Simulation summary

According to PBE, Bi substituting for Hf in monoclinic HfO2 (P21/c) (1 in 8) (remark: doubtful) has a substitutional energy of 8.31 eV.
According to PBEsol, barium-site potassium in ordered Ba0.5Sr0.5PtAs (P-3m1) (substituted fraction x = 1/4) has a substitutional energy of 1.76 eV.
According to LDA, Y substituting for Zr in Hf3ZrO8 (P-42m) (1 in 4) (remark: doubtful: it includes the strain energy of another functional's geometry) has a substitutional energy of 2.33 eV.
According to PBE, In substituting for Mg in wurtzite MgO (P63mc) (1 in 18) (remark: doubtful: it includes the strain energy of another functional's geometry) has a substitutional energy of 3.92 eV.
According to LDA, Ni substituting for Ti in BaTiO3 (Pm-3m) (1 in 8) has a substitutional energy of 8.65 eV.
At the revPBE+D3(BJ) level, gallium-site zinc in ordered Ga0.5Al0.5As0.5Sb0.5 (Pmm2) (substituted fraction x = 1/8) (remark: doubtful: it includes the strain energy of another functional's geometry) shows a substitutional energy of 0.58 eV.
According to MACE-MPA-0 (machine-learned potential), gallium-site magnesium in ordered Ga0.25Al0.75As (P1) (substituted fraction x = 1/4) has a substitutional energy of 0.15 eV.
According to LDA, Bi substituting for Ge (site 2 of 2) in ScGe2SbTe5 (P3m1) (1 in 8) (remark: doubtful: it includes the strain energy of another functional's geometry) has a substitutional energy of 0.59 eV.
At the MS2 level, silicon-site gallium (next to 2 Si and 4 Ti) in ordered Hf0.25Ti0.75Si2 (C2) (substituted fraction x = 1/24) (remark: doubtful: it includes the strain energy of another functional's geometry) shows a substitutional energy of -0.30 eV.
According to PBEsol, W substituting for Hf in HfZrTiN3 (P3m1) (1 in 4) (remark: doubtful: it includes the strain energy of another functional's geometry) has a substitutional energy of 3.76 eV.
At the r²SCAN+SOC level, titanium-site tantalum in ordered Hf0.25Zr0.25Ti0.5Si2 (Cm) (substituted fraction x = 1/4) (remark: doubtful: it includes the strain energy of another functional's geometry) shows a substitutional energy of 0.83 eV.
According to r2SCAN, tungsten-site scandium in ZrWMo2Si4 (Pmm2) (substituted fraction x = 1/4) has a substitutional energy of -1.29 eV.